DFT results

Compound; Symmetry; System; Functional; Remark; Result
Pt3SnSeS7; P1; -; r2SCAN+D3(BJ); -; "unit-cell edge length a 3.592 Å; length of lattice vector b 6.212 Å; length of lattice vector c 11.40 Å"
Ti5InBi2; I4/mcm, tetragonal; -; r2SCAN meta-GGA; -; atomic volume 19.5 A^3/atom
Hf3Zr3Nb2N8; C2/m, monoclinic; -; MS1; -; electronic density of states near the Fermi level (within about 0.4 eV) 0.313 states/eV per atom
Rb2Mo3As3; P-6m2, hexagonal; -; r2SCAN meta-GGA; -; "unit-cell edge length a 10.50 Å; length of lattice vector c 4.445 Å"
Zr2NiZn3; P63/mmc, hexagonal; (10-10) facet, 8.8 Å thin film; HISS; doubtful; vacuum work function 3.57 eV
Pt7Ag2; P-31m, trigonal; -; GGA-PBEsol; -; lowest Γ-point phonon frequency excluding acoustic modes (imaginary reported as negative) 62.26 cm-1
YPd3Se4; Pm-3n, cubic; -; HISS; -; calculated HOMO-LUMO gap 0.000 eV
ordered Li2S0.5Se0.5; P4/mmm, tetragonal; -; GGA-PBEsol; -; "unit-cell edge length a 4.123 Å; length of lattice vector c 5.846 Å; density ρ 2.320 g cm⁻³; average nearest-neighbor distance ⟨dNN⟩ 2.508 Å; minimum atomic pair distance r_min 2.498 Å"
CsUTiTe5; Pmma, orthorhombic; -; MVS; -; net magnetic moment μ 0.33 μB per atom
Zr2Pt2GaSb; I-42d, tetragonal; -; PET-OMAD-S (machine-learned potential); -; formation energy -1.01 eV per atom
Sc4IrZn3; P4/mmm, tetragonal; -; r2SCAN meta-GGA; -; "unit-cell edge length a 4.643 Å; length of lattice vector c 6.631 Å"
TiMnPtAl; F-43m, cubic; (110) facet, 8.5 Å thin film; HISS; -; electron affinity 4.32 eV